Relaxed structures from a DFT study of MoO2Cl2 adsorbed on Si-terminated tetragonal MoSi2(112) precovered with 4.8 Cl per nm²

They can include metastable forms and reference structures, such as a clean host or a free molecule. Learned potentials proposed many of the starting structures, and made any amorphous part.

A slab (Cl8Mo25O2Si60), relaxed in rev-vdW-DF2 with the first 48 atoms held:
95
Lattice="12.8556 0 0 -3.222 9.6417 0 0 0 27.5" pbc="T T F"
Si 3.178 3.18 6
Si 9.606 3.18 6
Si -0.039 6.394 6
Si 6.389 6.394 6
Si 3.172 9.608 6
Si 9.6 9.608 6
Si 5.609 2.397 6.673
Si 12.036 2.397 6.673
Si 2.392 5.611 6.673
Si 8.82 5.611 6.673
Si -0.825 8.825 6.673
Si 5.603 8.825 6.673
Mo 1.581 1.583 7.321
Mo 8.009 1.583 7.321
Mo 4.793 4.797 7.321
Mo 11.22 4.797 7.321
Mo 1.576 8.011 7.321
Mo 8.004 8.011 7.321
Si 3.982 0.769 7.968
Si 10.41 0.769 7.968
Si 0.765 3.983 7.968
Si 7.193 3.983 7.968
Si 3.977 7.197 7.968
Si 10.404 7.197 7.968
Si 3.196 3.199 8.641
Si 9.624 3.199 8.641
Si -0.02 6.413 8.641
Si 6.407 6.413 8.641
Si 3.191 9.627 8.641
Si 9.619 9.627 8.641
Mo 5.597 2.385 9.289
Mo 12.024 2.385 9.289
Mo 2.38 5.599 9.289
Mo 8.808 5.599 9.289
Mo -0.836 8.813 9.289
Mo 5.591 8.813 9.289
Si 1.57 1.571 9.937
Si 7.997 1.571 9.937
Si 4.781 4.785 9.937
Si 11.209 4.785 9.937
Si 1.564 7.999 9.937
Si 7.992 7.999 9.937
Si 4 0.787 10.609
Si 10.428 0.787 10.609
Si 0.784 4.001 10.609
Si 7.212 4.001 10.609
Si 3.995 7.215 10.609
Si 10.423 7.215 10.609
Mo 3.182 3.193 11.232
Mo -0.022 6.398 11.242
Mo 3.2 9.63 11.223
Mo 9.615 9.622 11.236
Mo 9.609 3.217 11.254
Mo 6.396 6.39 11.275
Si 2.373 5.632 11.847
Si 5.592 2.39 11.949
Si 12.035 2.413 11.856
Si 8.816 5.626 11.889
Si -0.793 8.791 11.866
Si 5.618 8.825 11.858
Si 4.755 4.782 12.573
Si 1.555 1.543 12.663
Si 7.999 1.603 12.711
Si 11.238 4.834 12.736
Si 8.016 8.032 12.771
Si 1.483 7.9 12.97
Mo 4.018 0.761 13.125
Mo 10.44 0.82 13.102
Mo 0.79 4.003 13.136
Mo -2.409 7.246 13.128
Mo 7.19 4.051 13.246
Mo 4.046 7.199 13.171
Si 9.599 3.179 13.818
Si 3.148 9.576 13.758
Si 9.55 9.614 13.822
Si 2.97 3.07 13.936
Si 6.433 6.498 13.913
Si -0.188 6.301 14.196
Si 2.424 5.585 14.362
Si -0.766 2.448 14.485
Si 8.97 5.679 14.503
Si -0.911 9.059 14.48
Si 5.5 9.143 14.459
O 6.087 3.292 14.927
Si 5.029 1.925 15.106
Mo 4.777 4.864 15.101
O 3.739 3.069 15.514
Cl -0.408 5.963 16.277
Cl 2.866 5.796 16.514
Cl 6.009 6.248 16.537
Cl -1.103 9.287 16.546
Cl 5.59 9.491 16.509
Cl 12.045 2.323 16.562
Cl 9.116 5.413 16.564
Cl 5.529 1.117 16.933

A slab (Cl6Mo24Si60), relaxed in rev-vdW-DF2 with the first 48 atoms held:
90
Lattice="12.8556 0 0 -3.222 9.6417 0 0 0 27.5" pbc="T T F"
Si 3.178 3.18 6
Si 9.606 3.18 6
Si -0.039 6.394 6
Si 6.389 6.394 6
Si 3.172 9.608 6
Si 9.6 9.608 6
Si 5.609 2.397 6.673
Si 12.036 2.397 6.673
Si 2.392 5.611 6.673
Si 8.82 5.611 6.673
Si -0.825 8.825 6.673
Si 5.603 8.825 6.673
Mo 1.581 1.583 7.321
Mo 8.009 1.583 7.321
Mo 4.793 4.797 7.321
Mo 11.22 4.797 7.321
Mo 1.576 8.011 7.321
Mo 8.004 8.011 7.321
Si 3.982 0.769 7.968
Si 10.41 0.769 7.968
Si 0.765 3.983 7.968
Si 7.193 3.983 7.968
Si 3.977 7.197 7.968
Si 10.404 7.197 7.968
Si 3.196 3.199 8.641
Si 9.624 3.199 8.641
Si -0.02 6.413 8.641
Si 6.407 6.413 8.641
Si 3.191 9.627 8.641
Si 9.619 9.627 8.641
Mo 5.597 2.385 9.289
Mo 12.024 2.385 9.289
Mo 2.38 5.599 9.289
Mo 8.808 5.599 9.289
Mo -0.836 8.813 9.289
Mo 5.591 8.813 9.289
Si 1.57 1.571 9.937
Si 7.997 1.571 9.937
Si 4.781 4.785 9.937
Si 11.209 4.785 9.937
Si 1.564 7.999 9.937
Si 7.992 7.999 9.937
Si 4 0.787 10.609
Si 10.428 0.787 10.609
Si 0.784 4.001 10.609
Si 7.212 4.001 10.609
Si 3.995 7.215 10.609
Si 10.423 7.215 10.609
Mo -0.029 6.406 11.237
Mo 6.401 6.415 11.248
Mo 3.188 9.622 11.247
Mo 9.619 9.628 11.241
Mo 3.192 3.198 11.25
Mo 9.623 3.203 11.256
Si 2.416 5.577 11.84
Si 5.615 2.414 11.86
Si 12.035 2.407 11.866
Si 8.832 5.616 11.871
Si -0.818 8.801 11.873
Si 5.605 8.831 11.856
Si -1.61 4.825 12.704
Si 1.542 8.066 12.667
Si 1.569 1.576 12.759
Si 7.991 1.581 12.808
Si 4.777 4.794 12.792
Si 7.992 8.003 12.752
Mo 4.009 0.806 13.124
Mo 10.432 0.791 13.121
Mo 7.22 4.017 13.127
Mo -2.42 7.239 13.143
Mo 4.008 7.249 13.15
Mo 0.787 3.998 13.152
Si 9.593 3.197 13.84
Si 6.362 6.399 13.832
Si 3.132 9.62 13.841
Si 9.557 9.605 13.821
Si 3.128 3.182 13.867
Si 2.057 6.034 14.176
Si -0.357 6.218 14.349
Si -0.808 2.422 14.478
Si 5.585 2.512 14.459
Si 8.766 5.773 14.487
Si 5.609 8.941 14.467
Si -0.882 9.013 14.461
Cl -0.541 5.756 16.398
Cl 5.623 2.512 16.547
Cl -0.918 9.233 16.535
Cl 12.058 2.24 16.555
Cl 8.658 5.745 16.57
Cl 5.598 8.937 16.553
